First-principles data

DFT-PBEsol gives the (010) surface of AlNbO4 (space group Pnc2) (4.6 Å film) a valence band maximum below the vacuum level of 8.75 eV.
DFT-PBE predicts that a (010)-oriented surface of ordered Sn0.5Si0.5O2 (space group Cmmm) (9.8 Å thin film) has a valence band maximum below the vacuum level of 6.98 eV.
HSE06@PBE gives the (100) surface of In3P2As (space group Imm2) (4.2 Å film) a valence band maximum below the vacuum level of 5.64 eV.
DFT-r2SCAN gives a (101)-oriented surface of SnSi2 (space group I4_1/amd) (12.0 Å film with H-terminated surfaces) a valence band maximum below the vacuum level of 4.46 eV.
PW91 gives the (010) surface of GeSe2 (space group Fdd2) (10.1 Å film) a valence band maximum below the vacuum level of 5.88 eV.
DFT-PBEsol gives a (100)-oriented surface of tetragonal ZrO2 (3.6 Å thin film) a valence band maximum below the vacuum level of 6.16 eV.
DFT (LDA) predicts that a (11-20)-oriented surface of In5NAs4 (space group R3m) (6.3 Å thin film) has a valence band maximum below the vacuum level of 5.03 eV.
optB88-vdW predicts that a (110)-oriented surface of Ba2S3 (space group I4_1md) (4.2 Å thin film) has a valence band maximum below the vacuum level of 4.29 eV.
DFT-PBEsol predicts that the (010) surface of LaSbO4 (space group Pbcn) (12.9 Å film) has a valence band maximum below the vacuum level of 5.33 eV.
DFT-r2SCAN gives a (11-20)-oriented surface of Ga2Al2SbAs3 (space group R3m) (6.2 Å thin film) a valence band maximum below the vacuum level of 5.30 eV.
SCAN predicts that a (110)-oriented surface of zinc-blende Si0.5Ge0.5 (7.9 Å film with H-terminated surfaces) has a valence band maximum below the vacuum level of 4.83 eV.
HSE03 predicts that a (11-20)-oriented surface of HfSiC2 (space group P3m1) (6.7 Å thin film) has a valence band maximum below the vacuum level of 4.09 eV.
rev-vdW-DF2 gives a sheet of PbSe (space group Cmcm) (3 layers) a valence band maximum below the vacuum level of 4.64 eV.
DFT-PBEsol gives a (100)-oriented surface of ordered Ga0.8Al0.2P (space group Imm2) (3.9 Å thin film) a valence band maximum below the vacuum level of 5.74 eV.
DFT-PBEsol gives a (11-20)-oriented surface of MgPbO3 (space group R3c) (5.4 Å thin film) a valence band maximum below the vacuum level of 6.80 eV.
DFT-r2SCAN gives a (100)-oriented surface of perovskite BaZrS3 (10.6 Å thin film) a valence band maximum below the vacuum level of 6.00 eV.